Simulation summary

Crystal, Symmetry, Functional, λ_dip (reflectance) [nm], Reflectivity at the dip wavelength [%]
Tb2Al, Pnma, DFT-r2SCAN, 450, 48
Ta3Mo3N4, P4mm, DFT-r2SCAN, 410, 43
BaCa5Au6, P2/m, DFT-r2SCAN, 480, 28
TiCuAuGa, F-43m, DFT-r2SCAN, 430, 38
Sc2RuIn, P4/mmm, DFT-r2SCAN, 410, 44
BaCuGa2Si, Imm2, DFT-r2SCAN, 700, 48
RhPb2, I4/mcm, DFT-r2SCAN, 390, 54
Ba2Au6Sn3, P-62m, DFT-r2SCAN, 490, 44
BaAg2BiS4, I-42m, r2SCAN+rVV10, 440, 29
ScZr2NiIr2Al3, Amm2, DFT-r2SCAN, 620, 52
Hf2Rh2Cu2InAl, P-4m2, DFT-r2SCAN, 560, 33
NdB4, P4/mbm, DFT-r2SCAN, 530, 30
La4PTeS2, P2/m, r2SCAN+rVV10, 610, 9
HfNi2Al5, I4/mmm, DFT-r2SCAN, 470, 46
FeZn7, Fm-3m, DFT-r2SCAN, 540, 60
Cu2GeTe2Se, Cmc21, r2SCAN+rVV10, 490, 30
Zr2CuZn16, R3m, DFT-r2SCAN, 530, 51
Ag2AuTe2, C2/m, r2SCAN+rVV10, 480, 40
BaPt2In2, I4/mmm, DFT-r2SCAN, 480, 37
Sr2SnGe, Amm2, DFT-r2SCAN, 500, 42
Sc6PSe2S3, C2/m, DFT-r2SCAN, 480, 10
Co3Ir, I4/mmm, DFT-r2SCAN, 460, 59
Nd6Mg23C, Fm-3m, DFT-r2SCAN, 700, 62
Sr2MgPt2In3, Cm, DFT-r2SCAN, 600, 46
Hf2IrAl3, P63/mmc, DFT-r2SCAN, 440, 43
LaEuCoH6, F-43m, DFT-r2SCAN, 440, 18
CaIrN, P42/mmc, DFT-r2SCAN, 550, 35
BaGaBi3, Pmn21, r2SCAN+rVV10, 600, 49
CaMg2Pt2, I4/mmm, DFT-r2SCAN, 640, 46
Fe3Ru, P4/mmm, DFT-r2SCAN, 480, 55
ScGe, Cmcm, DFT-r2SCAN, 610, 40
PdCuIn4, P4/mmm, DFT-r2SCAN, 600, 64